an optimally tuned hybrid with spin-orbit coupling run on SrY2Se4 [P2/m, No. 10] finished: calculated VBM–CBM gap = 2.56 eV